Computed values

rock salt GaTe(110), 4.1 Å thick layer
functional: HSE06
remark: doubtful: it includes the strain energy of another functional's geometry
surface energy: 0.2 J/m2

Sc4Mg5(110) (I4/mmm, #139), 13.3 Å thick layer
functional: r²SCAN
surface energy: 1.3 J/m2